9R metallic lithium(0001) surface, 22.3 Å slab by vdW-DF → surface energy 0.58 J/m2
PtPd5GeSi2 in Amm2, (010) surface, 5.6 Å film by r2SCAN+SOC (remark: doubtful: it includes the strain energy of another functional's geometry) → surface energy 1.57 J/m2